La2RhGe (space group Amm2) / DFT (r2SCAN) / lanthanum 5d density of states at the Fermi energy per eV per lanthanum atom: 0.90 / lanthanum 4f density of states at the Fermi energy per eV per lanthanum atom: 0.11 / rhodium 4d density of states at the Fermi energy per eV per rhodium atom: 0.49 / germanium 4s density of states at the Fermi energy per eV per germanium atom: 0.017 / germanium 4p density of states at the Fermi energy per eV per germanium atom: 0.59
KNaHfF6 (space group P-31c) / DFT (r2SCAN) / electron band mass: 0.64 m_e
ScTi2N2 (space group Immm) / DFT (r2SCAN) / interband ε_2 at 3 eV: 13 / interband ε_2 at 5 eV: 5.9
C19H15N3O2 (space group P-1) / r2SCAN+rVV10 / C 2p orbital occupancy per atom: 2.7 / centroid of the occupied C 2p PDOS (E_VBM = 0): -5.46 eV / H 1s orbital occupancy per atom: 0.7 / centroid of the occupied H 1s PDOS (E_VBM = 0): -6.10 eV / O 2p orbital occupancy per atom: 4.0 / centroid of the occupied O 2p PDOS (E_VBM = 0): -5.40 eV
Sc4Pt3Cu (space group R-3m) / DFT (r2SCAN) / N(E_F) with SOC: 0.44 per eV per atom / atomisation energy per atom including spin-orbit effects: 5.49 eV per atom
Cs6H2Br3Cl (space group C2/m) / r2SCAN+rVV10 shifted to the HSE06 gap / photon energy hν at the 1 per micron onset of direct absorption: 4.50 eV / calculated energy difference ΔE (absorption onset minus band gap): 0.14 eV / photon energy hν at the 10 per micron onset of direct absorption: 4.74 eV / absorption coefficient at 589 nm from direct transitions: 0.00 per μm / ideal solar cell efficiency η (thickness L = 0.5 μm, direct absorption): 0.0 %
YbSe4Cl6 (space group P-1) / r2SCAN+rVV10 / nearest-neighbour Se–Se distance: 2.34 Å / closest Se–Cl contact distance: 2.53 Å / closest Yb–Cl contact distance: 2.58 Å
Os2NBr8 (space group C2/m) / r2SCAN+rVV10 / maximum spin moment within an atomic sphere: 0.28 μB
Hf2CoGa3 (space group Cm) / DFT (r2SCAN) / mean Bader basin volume V_Bader of Hf: 14.8 Å3 / mean Bader basin volume V_Bader of Co: 15.8 Å3 / mean Bader basin volume V_Bader of Ga: 17.2 Å3
SrRu2O6 (space group P-31m) / r2SCAN shifted to the HSE06 gap / static refractive index n(0): 2.52 / electronic part of the relative permittivity (ε_el): 6.35 / real part of the complex refractive index at 589 nm: 2.90 / long-wavelength birefringence: 0.470 / birefringence value (Δn) at λ = 589 nm: 0.716 / photon energy hν at the 1 per micron onset of direct absorption: 2.48 eV
HfNbSnB (space group P-3m1) / DFT (r2SCAN) (remark: metallic, and in good metals electrons carry most of the heat) / K/μ: 1.65 / speed of sound (longitudinal): 4.99 km/s / shear-wave speed c_s: 2.89 km/s / v_m: 3.21 km/s / θ_D: 368 K / κ_min: 0.89 W m-1 K-1
Ni4Fe4PdS8 (space group F-43m) / DFT (r2SCAN) / formation energy per atom: -0.5 eV per atom
Sc8CO3S3 (space group R-3m) / DFT (r2SCAN) / ⟨q_Bader⟩(Sc): 1.51 e / ⟨q_Bader⟩(C): -2.30 e / ⟨q_Bader⟩(O): -1.59 e / ⟨q_Bader⟩(S): -1.60 e
Ag5Se2F (space group Cm) / DFT (r2SCAN) / closest Ag–F contact distance: 2.34 Å / closest Ag–Se contact distance: 2.60 Å
NaTlZrF6 (space group P-31c) / DFT (r2SCAN) / Na-site V_zz: 0.39 ×10²¹ V/m² / electric field gradient asymmetry η at the sodium nucleus: 0.00 / abs(C_Q) for Na: 0.978 MHz / max. NQR freq. (Na): 0.489 MHz / Tl-site V_zz: -1.37 ×10²¹ V/m² / electric field gradient asymmetry η at the thallium nucleus: 0.00
LaPt6Ga4 (space group P-6m2) / DFT (r2SCAN) / interband ε_2 at 3 eV: 13 / interband ε_2 at 5 eV: 8.3